Compound & Space group & System & Theory & Remark & Mass-weighted atomic displacement between the relaxed +2 and +1 charge states [amu^½ Å] & ΔR$_{max}$ between charge states +2 and +1 [Å] \\
\hline
InGaZnO$_4$ & P2/m & complex of tin incorporated on the indium sublattice and a missing oxygen atom, ordered-cation model, In site coordinated by 6 O at 2.19 Å on average and O site by 3 In and 1 Zn at 2.12 Å on average, total magnetization 1 μB (q = +2) and 0 μB (q = +1) & DD-r²SCAN & one charge is never the lowest (negative U); the pair isn't bound at some charges & 3.62 & 0.23 \\